Simulation summary

r2SCAN meta-GGA gives an O atom (bonded to 2 Ga and 1 Zn; to 3 Ga and 1 Zn without the defect; 2.46 Å from the defect) at an O vacancy holding one H (charge -1; as H on metal; the missing O was bonded to 2 Ga and 1 Zn; nearest metals Ga at 1.8 Å, Zn at 2.0 Å, Ga at 2.4 Å, Zn at 2.5 Å and Zn at 3.1 Å) in non-crystalline In–Ga–Zn oxide with [In]:[Ga]:[Zn] = 1:3:6 (remark: not checked against measurements; a learned potential made the glass; it may ionize in a larger cell; metals trap two of the electrons, and in HSE06 such forms are almost never as stable as charge +1; without the cell's charged background, about 0.2 eV higher per unit of positive charge; with the core hole its sign may differ) an initial-state oxygen 1s core-electron binding energy minus its mean value in the film without defects of 0.10 eV and an O 1s binding energy shift in the initial-state approximation, relative to the same atom without the defect of 0.00 eV.
r2SCAN meta-GGA predicts that an O atom (bonded to 3 In and 1 Zn; 3.99 Å from the defect) at an O vacancy holding one H (charge +1; as H on metal; the missing O was bonded to 3 Ga and 1 Zn; nearest metals Ga at 2.1 Å, Zn at 2.2 Å, Ga at 2.4 Å, Ga at 2.5 Å and Ga at 3.1 Å) in low-density a-InGaZnO4 (ρ = 5.53 g/cm³) (remark: not checked against measurements; a learned potential made the glass; the structure isn't a minimum in HSE06; without the cell's charged background, about 0.2 eV higher per unit of positive charge; with the core hole its sign may differ) has an initial-state oxygen 1s core-electron binding energy minus its mean value in the film without defects of 0.06 eV and an O 1s binding energy shift in the initial-state approximation, relative to the same atom without the defect of -0.03 eV.
r2SCAN meta-GGA predicts that an O atom (bonded to 1 Ga and 3 Zn; 3.74 Å from the defect) at interstitial H (charge -1; as a hydroxyl; nearest metals Zn at 2.4 Å, Zn at 2.5 Å, In at 2.5 Å, Zn at 2.5 Å and In at 2.9 Å) in amorphous In-Ga-Zn oxide (In:Ga:Zn = 5:1:6) (remark: not checked against measurements; a learned potential made the glass; metals trap two of the electrons, and in HSE06 such forms are almost never as stable as charge +1; includes a lasting rearrangement of the glass; without the cell's charged background, about 0.2 eV higher per unit of positive charge; with the core hole its sign may differ) has an initial-state oxygen 1s core-electron binding energy minus its mean value in the film without defects of 0.17 eV and an O 1s binding energy shift in the initial-state approximation, relative to the same atom without the defect of 0.03 eV.
r2SCAN meta-GGA predicts that an O atom (bonded to 4 Zn; 3.35 Å from the defect) at an O vacancy (charge +2; the missing O was bonded to 1 Ga and 2 Zn; nearest metals Zn at 2.3 Å, Zn at 2.6 Å, Zn at 2.7 Å, Zn at 2.7 Å and Ga at 3.1 Å) in a-GaZnO (Ga:Zn = 1:5) (remark: not checked against measurements; a learned potential made the glass; includes a lasting rearrangement of the glass; without the cell's charged background, about 0.2 eV higher per unit of positive charge; with the core hole its sign may differ) has an initial-state oxygen 1s core-electron binding energy minus its mean value in the film without defects of -0.07 eV and an O 1s binding energy shift in the initial-state approximation, relative to the same atom without the defect of 0.31 eV.
r2SCAN meta-GGA predicts that an O atom (bonded to 1 In and 2 Ga; 3.09 Å from the defect) at an O vacancy (charge 0; the missing O was bonded to 2 In and 2 Ga; nearest metals Ga at 1.5 Å, In at 1.9 Å, In at 2.3 Å, Ga at 2.5 Å and Ga at 3.4 Å) in a-InGaO (In:Ga = 1:2) (remark: not checked against measurements; a learned potential made the glass; with the core hole its sign may differ) has an initial-state oxygen 1s core-electron binding energy minus its mean value in the film without defects of -0.49 eV and an O 1s binding energy shift in the initial-state approximation, relative to the same atom without the defect of -0.21 eV.
r2SCAN meta-GGA gives an O atom (bonded to 2 Ga and 1 Zn; 3.22 Å from the defect) at an O vacancy (charge +2; the missing O was bonded to 1 In and 2 Ga; nearest metals Ga at 2.3 Å, In at 2.3 Å, Ga at 2.8 Å, Ga at 3.2 Å and Ga at 3.2 Å) in non-crystalline In–Ga–Zn oxide with [In]:[Ga]:[Zn] = 1:3:2 (remark: not checked against measurements; a learned potential made the glass; without the cell's charged background, about 0.2 eV higher per unit of positive charge; with the core hole its sign may differ) an initial-state oxygen 1s core-electron binding energy minus its mean value in the film without defects of 0.07 eV and an O 1s binding energy shift in the initial-state approximation, relative to the same atom without the defect of -0.29 eV.
r2SCAN meta-GGA predicts that an O atom (bonded to 1 In, 1 Ga and 1 Zn; 2.73 Å from the defect) at interstitial H (charge -1; as H on metal; nearest metals Zn at 1.6 Å, In at 2.1 Å, Zn at 2.6 Å, Zn at 2.7 Å and Zn at 3.1 Å) in non-crystalline In–Ga–Zn oxide with [In]:[Ga]:[Zn] = 3:1:2 (remark: not checked against measurements; a learned potential made the glass; usually not the lowest form at this charge; without the cell's charged background, about 0.2 eV higher per unit of positive charge; with the core hole its sign may differ) has an initial-state oxygen 1s core-electron binding energy minus its mean value in the film without defects of -0.39 eV and an O 1s binding energy shift in the initial-state approximation, relative to the same atom without the defect of 0.09 eV.
r2SCAN meta-GGA predicts that an O atom (bonded to 3 Ga; 2.40 Å from the defect) (the higher in shift of 2 such) at an O vacancy holding two H (charge 0; as two H on metals; the missing O was bonded to 4 Ga; nearest metals Ga at 1.8 Å, Ga at 2.1 Å, Ga at 2.2 Å, Ga at 2.3 Å and Ga at 3.2 Å) in Ga2O3 with an amorphous structure (remark: not checked against measurements; a learned potential made the glass; with the core hole its sign may differ) has an initial-state oxygen 1s core-electron binding energy minus its mean value in the film without defects of 0.10 eV and an O 1s binding energy shift in the initial-state approximation, relative to the same atom without the defect of 0.38 eV.
r2SCAN meta-GGA gives an O atom (bonded to 2 In and 2 Zn; 3.08 Å from the defect) at an O vacancy (charge 0; the missing O was bonded to 4 Zn; nearest metals Zn at 1.5 Å, Zn at 1.8 Å, Zn at 2.0 Å, Zn at 2.4 Å and Zn at 3.2 Å) in a-InZnO (In:Zn = 1:5) (remark: not checked against measurements; a learned potential made the glass; with the core hole its sign may differ) an initial-state oxygen 1s core-electron binding energy minus its mean value in the film without defects of -0.06 eV and an O 1s binding energy shift in the initial-state approximation, relative to the same atom without the defect of -0.03 eV.
r2SCAN meta-GGA gives an O atom (bonded to 1 In, 1 Ga and 2 Zn; 3.52 Å from the defect) at interstitial H (charge +1; as a hydroxyl; nearest metals Ga at 2.4 Å, Ga at 2.5 Å, Ga at 2.8 Å, Ga at 2.8 Å and In at 3.2 Å) in amorphous In-Ga-Zn oxide (In:Ga:Zn = 2:3:1) (remark: not checked against measurements; a learned potential made the glass; without the cell's charged background, about 0.2 eV higher per unit of positive charge; with the core hole its sign may differ) an initial-state oxygen 1s core-electron binding energy minus its mean value in the film without defects of 0.64 eV and an O 1s binding energy shift in the initial-state approximation, relative to the same atom without the defect of 0.44 eV.
r2SCAN meta-GGA gives an O atom (bonded to 3 In and 1 Ga; 2.96 Å from the defect) at an O vacancy (charge +2; the missing O was bonded to 3 In; nearest metals In at 2.3 Å, In at 2.5 Å, In at 2.6 Å, In at 2.6 Å and Ga at 3.5 Å) in a-InGaO (In:Ga = 3:1) (remark: not checked against measurements; a learned potential made the glass; without the cell's charged background, about 0.2 eV higher per unit of positive charge; with the core hole its sign may differ) an initial-state oxygen 1s core-electron binding energy minus its mean value in the film without defects of 0.47 eV and an O 1s binding energy shift in the initial-state approximation, relative to the same atom without the defect of 0.25 eV.
r2SCAN meta-GGA gives an O atom (neighbours Ga at 1.89 Å (which has 4 O), In at 2.08 Å (4 O), In at 2.18 Å (5 O); 2.12 Å from the defect) at an O vacancy (charge +2; the missing O was bonded to 2 In and 1 Ga; nearest metals In at 2.2 Å, In at 2.4 Å, Ga at 2.8 Å, Ga at 3.1 Å and Ga at 3.4 Å) in a-InGaO (In:Ga = 1:1) (remark: not checked against measurements; a learned potential made the glass; includes a lasting rearrangement of the glass; without the cell's charged background, about 0.2 eV higher per unit of positive charge; with the core hole its sign may differ) an initial-state oxygen 1s core-electron binding energy minus its mean value in the film without defects of 0.61 eV and an O 1s binding energy shift in the initial-state approximation, relative to the same atom without the defect of 0.78 eV.
r2SCAN meta-GGA gives an O atom (bonded to 2 In and 2 Zn; 3.63 Å from the defect) at interstitial H (charge -1; as a hydroxyl; nearest metals Ga at 2.5 Å, Zn at 2.8 Å, In at 2.9 Å, Ga at 3.0 Å and Zn at 3.3 Å) in non-crystalline In–Ga–Zn oxide with [In]:[Ga]:[Zn] = 1:1:2 (remark: not checked against measurements; a learned potential made the glass; metals trap two of the electrons, and in HSE06 such forms are almost never as stable as charge +1; includes a lasting rearrangement of the glass; without the cell's charged background, about 0.2 eV higher per unit of positive charge; with the core hole its sign may differ) an initial-state oxygen 1s core-electron binding energy minus its mean value in the film without defects of 0.05 eV and an O 1s binding energy shift in the initial-state approximation, relative to the same atom without the defect of 0.24 eV.
r2SCAN meta-GGA gives an O atom (bonded to 1 In and 3 Zn; 2.96 Å from the defect) at an O vacancy holding one H (charge +1; as H on metal; the missing O was bonded to 1 In, 1 Ga and 2 Zn; nearest metals Ga at 1.7 Å, Zn at 2.1 Å, In at 2.5 Å, Zn at 2.8 Å and Zn at 3.5 Å) in non-crystalline In–Ga–Zn oxide with [In]:[Ga]:[Zn] = 4:2:3 (remark: not checked against measurements; a learned potential made the glass; without the cell's charged background, about 0.2 eV higher per unit of positive charge; with the core hole its sign may differ) an initial-state oxygen 1s core-electron binding energy minus its mean value in the film without defects of -0.13 eV and an O 1s binding energy shift in the initial-state approximation, relative to the same atom without the defect of 0.28 eV.
r2SCAN meta-GGA gives an O atom (bonded to 1 In and 2 Ga; 3.66 Å from the defect) at interstitial H (charge +1; as a hydroxyl; nearest metals Ga at 2.3 Å, Ga at 2.6 Å, Ga at 2.6 Å, Ga at 2.7 Å and Ga at 2.9 Å) in amorphous In-Ga oxide (In:Ga = 1:5) (remark: not checked against measurements; a learned potential made the glass; without the cell's charged background, about 0.2 eV higher per unit of positive charge; with the core hole its sign may differ) an initial-state oxygen 1s core-electron binding energy minus its mean value in the film without defects of -0.20 eV and an O 1s binding energy shift in the initial-state approximation, relative to the same atom without the defect of 0.04 eV.
r2SCAN meta-GGA predicts that an O atom (bonded to 4 In; 3.65 Å from the defect) at an O vacancy holding one H (charge +1; as H on metal; the missing O was bonded to 3 In; nearest metals In at 1.9 Å, In at 2.0 Å, In at 2.9 Å, In at 3.6 Å and In at 3.7 Å) in In2O3 with an amorphous structure (remark: not checked against measurements; a learned potential made the glass; without the cell's charged background, about 0.2 eV higher per unit of positive charge; with the core hole its sign may differ) has an initial-state oxygen 1s core-electron binding energy minus its mean value in the film without defects of 0.82 eV and an O 1s binding energy shift in the initial-state approximation, relative to the same atom without the defect of 0.00 eV.
r2SCAN meta-GGA gives an O atom (neighbours Ga at 1.83 Å (which has 5 O), In at 2.10 Å (5 O), In at 2.16 Å (4 O); 3.34 Å from the defect) at an O vacancy (charge 0; the missing O was bonded to 3 In and 1 Zn; nearest metals In at 1.7 Å, In at 1.8 Å, In at 2.7 Å, Zn at 2.7 Å and In at 3.6 Å) in non-crystalline In–Ga–Zn oxide with [In]:[Ga]:[Zn] = 5:1:3 (remark: not checked against measurements; a learned potential made the glass; with the core hole its sign may differ) an initial-state oxygen 1s core-electron binding energy minus its mean value in the film without defects of -0.33 eV and an O 1s binding energy shift in the initial-state approximation, relative to the same atom without the defect of -0.22 eV.
r2SCAN meta-GGA predicts that an O atom (bonded to 1 Ga and 2 Zn; 2.80 Å from the defect) at an O vacancy holding one H (charge +1; as H on metal; the missing O was bonded to 2 Ga and 2 Zn; nearest metals Zn at 1.6 Å, Zn at 1.9 Å, Ga at 3.1 Å, Zn at 3.1 Å and Ga at 3.2 Å) in a-GaZnO (Ga:Zn = 1:1) (remark: not checked against measurements; a learned potential made the glass; includes a lasting rearrangement of the glass; without the cell's charged background, about 0.2 eV higher per unit of positive charge; with the core hole its sign may differ) has an initial-state oxygen 1s core-electron binding energy minus its mean value in the film without defects of -0.41 eV and an O 1s binding energy shift in the initial-state approximation, relative to the same atom without the defect of -0.19 eV.
r2SCAN meta-GGA predicts that an O atom (bonded to 1 In, 1 Ga and 1 Zn; 3.40 Å from the defect) at an O vacancy (charge +2; the missing O was bonded to 2 Ga and 1 Zn; nearest metals Zn at 2.6 Å, Ga at 3.0 Å, Zn at 3.1 Å, Ga at 3.1 Å and In at 3.1 Å) in amorphous In-Ga-Zn oxide (In:Ga:Zn = 1:1:4) (remark: not checked against measurements; a learned potential made the glass; includes a lasting rearrangement of the glass; without the cell's charged background, about 0.2 eV higher per unit of positive charge; with the core hole its sign may differ) has an initial-state oxygen 1s core-electron binding energy minus its mean value in the film without defects of -0.08 eV and an O 1s binding energy shift in the initial-state approximation, relative to the same atom without the defect of 0.13 eV.
r2SCAN meta-GGA gives an O atom (bonded to 2 In and 1 Ga; 2.54 Å from the defect) at interstitial H (charge -1; as H on metal; nearest metals In at 1.8 Å, In at 2.1 Å, Ga at 3.3 Å, Zn at 3.4 Å and In at 3.6 Å) in non-crystalline In–Ga–Zn oxide with [In]:[Ga]:[Zn] = 2:2:1 (remark: not checked against measurements; a learned potential made the glass; usually not the lowest form at this charge; without the cell's charged background, about 0.2 eV higher per unit of positive charge; with the core hole its sign may differ) an initial-state oxygen 1s core-electron binding energy minus its mean value in the film without defects of -0.69 eV and an O 1s binding energy shift in the initial-state approximation, relative to the same atom without the defect of -0.19 eV.
r2SCAN meta-GGA predicts that an O atom (bonded to 1 In and 2 Ga; 2.83 Å from the defect) at interstitial H (charge -1; as H on metal; nearest metals Zn at 1.6 Å, Ga at 1.8 Å, In at 3.1 Å, Ga at 3.2 Å and Ga at 3.2 Å) in amorphous In-Ga-Zn oxide (In:Ga:Zn = 1:2:1) (remark: not checked against measurements; a learned potential made the glass; usually not the lowest form at this charge; without the cell's charged background, about 0.2 eV higher per unit of positive charge; with the core hole its sign may differ) has an initial-state oxygen 1s core-electron binding energy minus its mean value in the film without defects of 0.20 eV and an O 1s binding energy shift in the initial-state approximation, relative to the same atom without the defect of 0.00 eV.
r2SCAN meta-GGA gives an O atom (bonded to 1 In, 1 Ga and 2 Zn; 2.91 Å from the defect) at interstitial H (charge -1; as H on metal; nearest metals Zn at 1.6 Å, In at 2.0 Å, In at 2.4 Å, Zn at 2.8 Å and Ga at 3.7 Å) in non-crystalline In–Ga–Zn oxide with [In]:[Ga]:[Zn] = 2:1:1 (remark: not checked against measurements; a learned potential made the glass; usually not the lowest form at this charge; includes a lasting rearrangement of the glass; without the cell's charged background, about 0.2 eV higher per unit of positive charge; with the core hole its sign may differ) an initial-state oxygen 1s core-electron binding energy minus its mean value in the film without defects of 0.25 eV and an O 1s binding energy shift in the initial-state approximation, relative to the same atom without the defect of -0.04 eV.
r2SCAN meta-GGA gives an O atom (bonded to 2 In and 1 Ga; 3.28 Å from the defect) at an O vacancy (charge +2; the missing O was bonded to 4 In; nearest metals In at 2.4 Å, In at 2.6 Å, In at 2.6 Å, In at 2.7 Å and Ga at 3.8 Å) in amorphous In-Ga-Zn oxide (In:Ga:Zn = 3:2:1) (remark: not checked against measurements; a learned potential made the glass; without the cell's charged background, about 0.2 eV higher per unit of positive charge; with the core hole its sign may differ) an initial-state oxygen 1s core-electron binding energy minus its mean value in the film without defects of 0.39 eV and an O 1s binding energy shift in the initial-state approximation, relative to the same atom without the defect of 0.26 eV.
r2SCAN meta-GGA gives an O atom (bonded to 1 In and 2 Ga; 2.99 Å from the defect) at interstitial H (charge -1; as H on metal; nearest metals Ga at 1.6 Å, Ga at 2.9 Å, Ga at 3.1 Å, In at 3.2 Å and In at 3.2 Å) in non-crystalline In–Ga–Zn oxide with [In]:[Ga]:[Zn] = 1:4:1 (remark: not checked against measurements; a learned potential made the glass; usually not the lowest form at this charge; includes a lasting rearrangement of the glass; without the cell's charged background, about 0.2 eV higher per unit of positive charge; with the core hole its sign may differ) an initial-state oxygen 1s core-electron binding energy minus its mean value in the film without defects of 0.31 eV and an O 1s binding energy shift in the initial-state approximation, relative to the same atom without the defect of -0.15 eV.